DFT (r2SCAN) predicts that PtSn$_{3}$Se$_{7}$S [Cm] (remark: doubtful: it includes the strain energy of another functional's geometry) has a mixing energy relative to Sn$_{3}$PtS$_{8}$ and Sn$_{3}$PtSe$_{8}$ in the R$\bar{3}$m structure of 4.179 meV atom⁻¹.